Calculated properties

AlPdMg5 (space group P4/mmm) | r2SCAN | bandwidth of hyperbolic dispersion: 0.00 eV | mean ε2 over 800–2500 nm (interband only, no Drude term): 40
AuZrGe2 (space group P4/nmm) | r2SCAN | bandwidth of hyperbolic dispersion: 0.00 eV | mean ε2 over 800–2500 nm (interband only, no Drude term): 43
Sn3In2Mg4 (space group P-1) | r2SCAN | bandwidth of hyperbolic dispersion: 0.00 eV | mean ε2 over 800–2500 nm (interband only, no Drude term): 82
ordered BaPt3In0.5Ga0.5 (space group R-3m) | r2SCAN | bandwidth of hyperbolic dispersion: 0.00 eV | mean ε2 over 800–2500 nm (interband only, no Drude term): 33
Y2Mg3Ag2 (space group C2/m) | r2SCAN | bandwidth of hyperbolic dispersion: 0.00 eV | mean ε2 over 800–2500 nm (interband only, no Drude term): 41
Pd4MgSc5 (space group P4/mmm) | r2SCAN | bandwidth of hyperbolic dispersion: 0.00 eV | mean ε2 over 800–2500 nm (interband only, no Drude term): 19
In8Ag4La (space group I4/mmm) | r2SCAN | bandwidth of hyperbolic dispersion: 0.00 eV | mean ε2 over 800–2500 nm (interband only, no Drude term): 66
TiMo5 (space group Cmmm) | r2SCAN | bandwidth of hyperbolic dispersion: 0.00 eV | mean ε2 over 800–2500 nm (interband only, no Drude term): 43
Ga5Rh3Y2 (space group Ibam) | r2SCAN | bandwidth of hyperbolic dispersion: 0.00 eV | mean ε2 over 800–2500 nm (interband only, no Drude term): 33
ZnFe2 (space group P-3m1) | r2SCAN | bandwidth of hyperbolic dispersion: 0.00 eV | mean ε2 over 800–2500 nm (interband only, no Drude term): 16
Al6IrCa (space group P4/mmm) | r2SCAN | bandwidth of hyperbolic dispersion: 0.00 eV | mean ε2 over 800–2500 nm (interband only, no Drude term): 37
InIrSr2N (space group P4/mmm) | r2SCAN | bandwidth of hyperbolic dispersion: 0.00 eV | mean ε2 over 800–2500 nm (interband only, no Drude term): 32
CaMgAuAl (space group Cmc21) | r2SCAN | bandwidth of hyperbolic dispersion: 0.00 eV | mean ε2 over 800–2500 nm (interband only, no Drude term): 32
InRh5Ca2As2 (space group P4/mbm) | r2SCAN | bandwidth of hyperbolic dispersion: 0.00 eV | mean ε2 over 800–2500 nm (interband only, no Drude term): 29
SnAg2LaGe (space group I4mm) | r2SCAN | bandwidth of hyperbolic dispersion: 0.04 eV | mean ε2 over 800–2500 nm (interband only, no Drude term): 30
AlNi6Zr (space group P4/mmm) | r2SCAN | bandwidth of hyperbolic dispersion: 0.00 eV | mean ε2 over 800–2500 nm (interband only, no Drude term): 39
RhBaSi2 (space group Cmcm) | r2SCAN | bandwidth of hyperbolic dispersion: 0.00 eV | mean ε2 over 800–2500 nm (interband only, no Drude term): 24
Ca2Pt3Si (space group P63/mmc) | r2SCAN | bandwidth of hyperbolic dispersion: 0.00 eV | mean ε2 over 800–2500 nm (interband only, no Drude term): 33
IrSc6Se2 (space group P-62m) | r2SCAN | bandwidth of hyperbolic dispersion: 0.00 eV | mean ε2 over 800–2500 nm (interband only, no Drude term): 33
AlGaCu2Ca (space group Imm2) | r2SCAN | bandwidth of hyperbolic dispersion: 0.00 eV | mean ε2 over 800–2500 nm (interband only, no Drude term): 23
Ni5HfGe (space group P4/mmm) | r2SCAN | bandwidth of hyperbolic dispersion: 0.00 eV | mean ε2 over 800–2500 nm (interband only, no Drude term): 30
AlAu3Sr2 (space group Fmmm) | r2SCAN | bandwidth of hyperbolic dispersion: 0.00 eV | mean ε2 over 800–2500 nm (interband only, no Drude term): 24
AgPd6Se8 (space group R-3) | r2SCAN | bandwidth of hyperbolic dispersion: 0.00 eV | mean ε2 over 800–2500 nm (interband only, no Drude term): 29
Sr2Al7 (space group P-3m1) | r2SCAN | bandwidth of hyperbolic dispersion: 0.00 eV | mean ε2 over 800–2500 nm (interband only, no Drude term): 51
Ti6CO3N2 (space group C2/m) | r2SCAN | bandwidth of hyperbolic dispersion: 0.81 eV | mean ε2 over 800–2500 nm (interband only, no Drude term): 11
Cu2MgY3 (space group P4/mmm) | r2SCAN | bandwidth of hyperbolic dispersion: 0.00 eV | mean ε2 over 800–2500 nm (interband only, no Drude term): 32
Pd4Mg3As (space group R-3m) | r2SCAN | bandwidth of hyperbolic dispersion: 0.00 eV | mean ε2 over 800–2500 nm (interband only, no Drude term): 36
Ba2Au4ZnIn3 (space group P-4m2) | r2SCAN | bandwidth of hyperbolic dispersion: 0.00 eV | mean ε2 over 800–2500 nm (interband only, no Drude term): 32
InZnSr2 (space group P4/mmm) | r2SCAN | bandwidth of hyperbolic dispersion: 0.00 eV | mean ε2 over 800–2500 nm (interband only, no Drude term): 28
Pd2Y5Te (space group I4/mcm) | r2SCAN | bandwidth of hyperbolic dispersion: 0.00 eV | mean ε2 over 800–2500 nm (interband only, no Drude term): 37
NiBi3 (space group P21/m) | r2SCAN+rVV10 | bandwidth of hyperbolic dispersion: 0.00 eV | mean ε2 over 800–2500 nm (interband only, no Drude term): 46
Zn3Pd8P2 (space group Cmmm) | r2SCAN | bandwidth of hyperbolic dispersion: 0.00 eV | mean ε2 over 800–2500 nm (interband only, no Drude term): 40